{"compound": "Mo substituting for Si at the (114)[1-10] symmetric tilt grain boundary in C11b MoSi2", "system": "one antisite atom per 0.81 nm²", "method": "PBEsol", "remark": "not checked against measurements", "lowest segregation energy, referenced to a substitutional site in bulk MoSi₂ (negative values favour segregation) [eV]": -3.20}